With r²SCAN, we obtain for HfTiNbSn [P4mm, #99] a bulk elastic modulus of 126 GPa.